hexagonal Zr3AlN2 (#194) by phonons alone in r2SCAN, at 300 K -> electronic mean free path ℓ at T = 300 K from r²SCAN, with any spin–orbit coupling correction included 4.3 nm, phonon-limited electrical resistivity at 300 K 64.63 uOhm cm
trigonal ordered Sc0.5Al2.5N2 (#156) by DFT-r2SCAN -> cell volume per atom 13 Å³ per atom
cubic OsTaLiSi (#216) by DFT-HSE06 -> formation energy -0.6 eV atom⁻¹
monoclinic BiCu3La3Sb3 (#5) by strained cells' levels (r2SCAN, without spin-orbit coupling) -> deformation potential constant for holes 1.3 eV
rhombohedral AlBe4CuO6 (#166) by r2SCAN+U -> magnetization M 0.0 μB/atom
tetragonal ordered Ge0.5Si0.5C (#115) by r2SCAN+rVV10 -> bulk modulus B 212 GPa
monoclinic CuTeSeBr (#14) by r2SCAN+rVV10 -> formation energy -0.3 eV atom⁻¹
orthorhombic ScCuO2 (#33) by DFT-r2SCAN -> ρ 4.57 g/cm^3, signed distance to the hull of all other phases (positive above) 312 meV/atom, E_coh per atom 5.69 eV atom⁻¹
orthorhombic AlInSe3 (#36) by an optimally tuned hybrid (PBE-based, with a spin-orbit correction) -> calculated difference between the minimum direct gap and the fundamental gap with the optimally tuned hybrid functional 0.12 eV
rhombohedral CsTaW6SbO26N (#146), element: O by r2SCAN+U, with a core hole -> r2SCAN+U O 1s BE range over all sites 7.27 eV
GaAl3As4 (P-4m2) by DFT-r2SCAN -> magnetization M 0.0 μB/atom
cubic perovskite FeBaO3, transition: Curie by r2SCAN linear response -> mean-field TC from linear-response exchange parameters 780 K, Weiss temperature from linear-response exchange parameters 780 K